formula & case & functional & Te–O_carboxyl bond distance [Å] & Te–O bond length for the oxo ligand [Å] & length of the shortest Te–OH bond [Å] & max. tellurium–hydroxide bond length r(Te–OH) [Å] \\
\hline
[TeO$_{2}$(C$_{2}$H$_{3}$O$_{2}$)(OH)$_{3}$]2− in water & octahedral, singlet, ligand bound by 1 carboxyl O; ligand, in any protonation state: acetate & B3LYP-D4/C-PCM with no outer waters & 2.334 & 1.864 & 1.999 & 2.027 \\